Simulation summary

clean Si(111)-2×2 with adatoms, band of the antisymmetric Sn-H stretch of SnH3 bonded to Si (2 modes per cell) at the reacting site after the step SnH4(g) → SnH3* + H* (at an adatom and the nearest rest atom (bare Si and bare Si)), computational cell 1.5 nm² in area / DFT (PBEsol) (remark: the product may have lower forms) / harmonic freq. (intensity-weighted avg.) 1864 cm-1
clean Si(001)-2×1, strained by −1.5% in its plane, reaction Ga (adatom) + Si (top layer) → Ga (top layer) + Si (adatom) (incorporation of an adatom), 2.29 nm² cell / HSE06-D3(BJ)//r2SCAN+rVV10 (remark: not checked against measurements) / incorporation energy, with negative values meaning that incorporation is favored 0.17 eV
A15 Nb₃Al, r²SCAN geometry / HSE06 + Boltzmann transport with a constant mean free path (remark: the same calculation in r2SCAN missed its lab check; the lattice has imaginary phonons at 295 K in one or more functionals) / effective carrier density derived from the magnitude of the averaged Hall coefficient at 295 K 4.70 ×10²² cm⁻³ / Hall mobility at 295 K normalized to a 1 nm mean free path 1.77 cm² V⁻¹ s⁻¹
amorphous InGaZnO₄ cooled from the melt at 270 K/ps, O atom (bonded to 3 In and 1 Ga; 3.85 Å from the defect) at an O vacancy holding one H (charge -1; as H on metal; the missing O was bonded to 1 In, 1 Ga and 2 Zn; nearest metals Zn at 1.8 Å, In at 2.0 Å, Ga at 2.2 Å, Zn at 2.3 Å and In at 3.4 Å) / HSE06 on r2SCAN geometries (remark: such values missed their lab check; a learned potential made the glass; it may ionize in a larger cell; metals trap two of the electrons, and in HSE06 such forms are almost never as stable as charge +1; includes a lasting rearrangement of the glass; the sign means little, as η is near 1) / ¹⁷O C_Q 2.87 MHz
β-Si3N4(0001) with 6.0 NH2 and 6.0 NH per nm², reaction N-SiH3* + H → N-SiH2* + H2 (hydrogen abstraction by a radical; following N-H* + SiH3(NiPr2) → N-SiH3* + HNiPr2; the grafted Si is bonded to one NH of the surface), 1.50 nm² cell / HSE06-D3(BJ)//r2SCAN+rVV10 (remark: not checked against measurements) / net reaction energy including product desorption, from separated reactants to separated products -0.64 eV / energy of reaction from isolated reactants to adsorbed products, before any product desorbs -0.71 eV / E_des of the gaseous product 0.07 eV
van der Waals stack of 4 WSe₂ monolayers in the sequence AbA–BaB–AbA–BaB, site letters run upward through the stack, cations lowercase and anions uppercase / HSE06-D3(BJ) on r2SCAN+rVV10 geometries (remark: not checked against measurements) / out-of-plane potential difference (top minus bottom, in vacuum) -0.1 mV / 2D electric polarization along the upward surface normal -0.001 pC/m
4H-SiC, complex of F at an interstitial site and vanadium substituting for Si, 4H polytype, charge +2, Cs symmetry, atom: the defect's F, with 1 C and 1 V as neighbours / DFT (r2SCAN) / highest local vibrational mode (LVM) frequency with only this atom allowed to move 758 cm-1 / ν̃_E (intermediate-stiffness axis, all other atoms fixed) 194 cm-1 / lowest vibrational wavenumber from the single-atom partial Hessian (all other atoms frozen) 164 cm-1
amorphous SiO2 with 4.1 F per nm², etch step (*O)SiF3 + HCl(g) → *OH + SiClF3(g) (HCl breaking the last Si-O back bond; once the site has reacted with 1 HF), at the Si that starts bonded to F at 1.56, F at 1.57, F at 1.57 and O at 1.61 Å, whose 1.61 Å bond breaks, 1.45 nm² cell / transition-state theory on HSE06-D3(BJ)//r2SCAN+rVV10 with a ωB97M-V cluster correction (remark: r2SCAN+rVV10 missed its lab check on barriers; one patch of a glass that a learned potential made; one site of one small amorphous model; the surface is metastable, as it has a lower form) / log10 of the elementary-step rate per free surface site in s⁻¹ from the gas at p = 1 Torr and T = 25 °C -19.2 / log10 of the elementary-step rate per free surface site in s⁻¹ from the gas at p = 1 Torr and T = 250 °C -10.0 / log10 of the elementary-step rate per free surface site in s⁻¹ from the gas at p = 1 Torr and T = 600 °C -4.9 / log10(k/s⁻¹) for barrier crossing from the adsorbed state at 25 °C -12.8 / log10(k/s⁻¹) for barrier crossing from the adsorbed state at 250 °C -2.6
gas-phase reaction Al(Me-amd)(C2H5)2 → Al(C2H5)2 + Me-amd, Me-amd: N,N'-dimethylacetamidinate / a collision-limit estimate on ωB97M-V//PBE0-D3(BJ) with Lindemann falloff (remark: not checked against measurements) / upper bound on the rate constant as log10(k/s⁻¹), 300 °C, 100 Pa N₂ -26.0
gas-phase oxidative addition Ru(PhEt) + H2O → RuH(PhEt)(OH), PhEt: ethylbenzene / ωB97M-V//ωB97X-D3(BJ) (ωB97X-V for some structures) (remark: this method missed its lab check on activation energies) / enthalpy of activation at 298 K (singlet pathway, from separated reactants) 28.7 kJ/mol
dissociation of Mo((CH₃)₃CN)(NH)* into Mo(NH)* and (CH₃)₃CN* on Mo/N-terminated β-Mo₂N(001) / RPBE//rev-vdW-DF2 (remark: this method puts whole depositions too far uphill; the program warned about an electronic state) / reaction energy relative to isolated adsorbed species, without coadsorbate interactions 1.37 eV
aqueous conversion of [Cu(H2NSO3)(H2O)3] (roughly tetrahedral, singlet, ligand bound by 1 amide N) to [Cu(H2NSO3)(H2O)] (linear, singlet, ligand bound by 1 amide N), balanced by liquid water; ligand, in any protonation state: sulfamate / LC-ωPBE-D3(BJ)/SMD//B3LYP-D4 with no outer waters (remark: not checked against measurements) / standard Gibbs free energy change at 25 °C -11.4 kJ/mol
monoclinic (P21/c) ZrO2 with uncompensated vacancies on 1.56% of the O sites, clamped to the polar phase's (001) plane at +2% biaxial strain, in its own lowest orientation, Zr32O63 cell / DFT (LDA) (remark: not checked against measurements) / calculated band gap (counting any defect levels) 1.14 eV
antimony–platinum neutral-atom pair in isolation, lowest electronic state found, head-on collision, vs. center-of-mass energy / scalar-relativistic LDA (remark: not checked against measurements) / classical turning point at 300 eV 1.011 Å / classical turning point at 1000 eV 0.760 Å / classical turning point at 3000 eV 0.560 Å
ideal flat Si-terminated NiSi(011) surface in the MnP-type phase, free of adsorbates, termination whose next layer down is (Ni) at a depth of 0.78 Å, minimal surface unit cell / DFT (r2SCAN) / first interlayer spacing relaxation (negative if contracted) -1.6 %
Rh, substitutional Al atom (Al_{Rh}) / DFT (r2SCAN) (remark: the same calculation in PBEsol missed its lab check) / relaxation volume -0.2 Å3 / slope of the defect formation energy versus biaxial strain in the (111) plane (tensile positive) 5 meV/% / slope of defect formation energy vs. axial tensile strain, uniaxial stress in the [100] direction 1 meV/%
amorphous In-Ga-Zn oxide (In:Ga:Zn = 5:1:3), O atom (neighbours In at 2.12 Å (which has 6 O), In at 2.12 Å (4 O), In at 2.14 Å (4 O), In at 2.23 Å (6 O); 2.61 Å from the defect) at an O vacancy (charge +1; the missing O was bonded to 4 In; nearest metals In at 2.0 Å, In at 2.3 Å, In at 2.4 Å, In at 2.6 Å and In at 3.7 Å) / HSE06 on r2SCAN geometries (remark: not checked against measurements; a learned potential made the glass; it may ionize in a larger cell; this form is never the stable one in HSE06) / ¹⁷O a_iso -72.6 MHz / ¹⁷O HFC tensor principal value of least magnitude -59.9 MHz / ¹⁷O hyperfine coupling A_yy (intermediate-magnitude principal value) -60.4 MHz / principal ¹⁷O hyperfine coupling constant of largest magnitude -97.5 MHz
surface step TiF₄* + Al* ⟶ TiF₃* + AlF* on Al₃Ti(110) terminated by Al / harmonic transition-state theory on optB88-vdW//rev-vdW-DF2 (remark: the same calculation in rev-vdW-DF2 missed its lab check on barriers; the saddle is only one stage's, and another may be higher; DFT didn't follow the whole path) / log10 k_fwd (s⁻¹ per site, unit coverages) at 200 °C 3.6 / log10 k_fwd (s⁻¹ per site, unit coverages) at 300 °C 5.2 / log10 k_fwd (s⁻¹ per site, unit coverages) at 400 °C 6.4 / log10 k_b (s⁻¹ per site, unit coverages) at 300 °C 8.7
bare cubic TaN(100), distorted, C atom (bonded to 2 C and O, and to Ta of the surface) of intact adsorbed acetylacetone (enol), coverage 0.65 per nm² / r2SCAN ΔSCF on r2SCAN+rVV10 geometries (remark: not checked against measurements; the thin slab distorts; the surface is metastable, as it has a lower form; the slab is probably too thin, so it may be 0.4 eV off; at best metastable, as a reacted form is lower) / core-level C 1s binding-energy shift (relative to C bonded to O and 2 C in gaseous Hacac, 1.31, 1.38 and 1.49 Å from its heavy neighbours, after adding the adsorbate-free surface's work function) -3.82 eV / initial-state part of the C 1s shift (relative to C bonded to O and 2 C in gaseous Hacac, 1.31, 1.38 and 1.49 Å from its heavy neighbours, after adding the adsorbate-free surface's work function) -1.25 eV / final-state (screening) part of the C 1s shift (relative to C bonded to O and 2 C in gaseous Hacac, 1.31, 1.38 and 1.49 Å from its heavy neighbours, after adding the adsorbate-free surface's work function) -2.57 eV
gas-phase reaction B(NMe2)2(OiPr) → B(NMe2)2 + OiPr / a collision-limit estimate on ωB97M-V//PBE0-D3(BJ) (remark: not checked against measurements) / maximum possible log10 k∞ at 200 °C, k∞ in s⁻¹ -39.3 / maximum possible log10 k∞ at 300 °C, k∞ in s⁻¹ -28.9 / maximum possible log10 k∞ at 400 °C, k∞ in s⁻¹ -21.5
clean Ru(0001), reaction [C5H6O2]H* + Hf(OtBu)4 → [C5H6O2]Hf(OtBu)3* + tBuOH (Hf(OtBu)4 = tetrakis(tert-butoxo)hafnium) at a full inhibitor layer of acetylacetone (enol) (bound by Hacac → C5H7O2* + ½ H2; 2.5 per nm²), 1.57 nm² periodic slab, gas held at 10 Pa / transition-state theory on optB88-vdW//r2SCAN+rVV10 (remark: not checked against measurements; with estimated vibrations) / Arrhenius E_a of the reaction from the adsorbed state at 250 °C 0.80 eV / log10 k_fwd (k_fwd in s⁻¹, adsorbed reactant) at 250 °C 4.1 / log10 of the reverse rate constant in s⁻¹ at 250 °C 8.0 / Arrhenius activation energy for desorption of the gaseous product at 250 °C 1.15 eV / lg(k_des/s⁻¹) for gaseous product desorption, T = 250 °C 3.3 / log10 of the reaction probability per surface collision at 250 °C -8.2
fragmentation of gaseous Bi(OH)₂ into Bi(OH) and OH⁻ upon electron capture / r2SCAN-D4//ωB97X-D3(BJ) (remark: not checked against measurements) / thermochemical onset at 0 K 1.07 eV
hydroxylated (1̄11) surface of monoclinic HfO₂, bearing 2.3 terminal and 2.3 bridging OH groups per square nanometre, reaction O-H* + SiH2(NEt2)2 → O-SiH2(NEt2)* + HNEt2 (first ligand exchange), slab model with a 1.31 nm² lateral cell / r2SCAN+rVV10 (remark: this method missed its lab check on barriers; a barrierless path may exist; a higher saddle may lie on the way; a lower path may exist; the reference surface relaxed to a lower form) / E_a (relative to the adsorbed state) 0.22 eV / ΔE‡ measured from the infinitely separated reactants -1.09 eV / overall activation energy, largest rise from any state to a later one, with desorption included 1.05 eV
a-In–Ga–Zn–O with cation ratio In:Ga:Zn = 2:1:1, O atom (bonded to 2 In and 1 Ga at 1.82 to 2.17 Å), defect-free, melt-quenched sample 7 / HSE06 on r2SCAN geometries (remark: such values missed their lab check; a learned potential made the glass) / ¹⁷O C_Q 5.08 MHz
Ir(111)-(2×2) with 0.25 ML of O in fcc sites, surface Ir atom (bonded to 9 Ir, and to F of the adsorbate; 1.3 Å below the adsorbate-free surface's top heavy atom) beside reacted HF (split into F (on Ir) and H (on O)), at a coverage of 0.98/nm² / r2SCAN on r2SCAN+rVV10 geometries (remark: other products may be lower) / ground-state q_Bader(Ir) 0.27 e / Q_Bader of Ir (final state, incl. core-hole charge) 0.09 e
gas-phase dissociative ionization e⁻ + Ni(acac)2 → Ni(acac) + acac⁺ (rearranged) + 2 e⁻, acac: acetylacetonato / B2GP-PLYP-D3(BJ)//ωB97X-D3(BJ) (remark: not checked against measurements; a ground state's spin is unsure) / thermochemical onset at 0 K 11.56 eV
gas-phase ion-pair formation e⁻ + SiH2(OiPr) → SiH(OiPr)⁺ + H⁻ + e⁻ / r2SCAN-D4//ωB97X-D3(BJ) (remark: not checked against measurements) / thermochemical onset at 0 K 9.77 eV
gaseous AlHF⁺, singlet, cation of: fluorohydridoaluminium / ωB97X-D3(BJ) / harm. freq. (mode 1/4, ascending) 402 cm-1 / harm. freq. (mode 2/4, ascending) 403 cm-1 / harm. freq. (mode 3/4, ascending) 964 cm-1 / harm. freq. (mode 4/4, ascending) 2121 cm-1
the gas-phase reaction ZrCl3(NMe2) → ZrHCl3 + MeN=CH2 / r2SCAN-D4//PBE0-D3(BJ) (remark: not checked against measurements) / ΔrH(298 K) 241.5 kJ/mol
gaseous VCl3I⁺, singlet, cation of: trichloroiodovanadium / ωB97X-D3(BJ) / centre-to-ligand V–Cl distance 2.049 Å / d(V–I) 2.369 Å / θ(Cl–V–Cl) 110 degrees / θ_Cl-V-I 109 degrees
a-Cu₆₅Si₃₅, quenched from the melt / DFT (PBEsol) (remark: a learned potential made the glass) / N(E_F) 0.27 states/(eV atom)
gaseous GeBrI2⁺, cation of: bromodiiodogermyl radical / ωB97M-V//ωB97X-D3(BJ) / ground-state spin multiplicity (2S + 1) 1